We ran r2SCAN on LaGd2In3 (P4/mmm, No. 123) and found that its c13 is 48.47 GPa, its c33 is 91.11 GPa, its c44 is 49.39 GPa, its maximum site-projected spin moment is 7.388 μB, its VRH Poisson's ratio is 0.262 and its speed of sound (longitudinal, polycrystalline) is 3.438 km s⁻¹.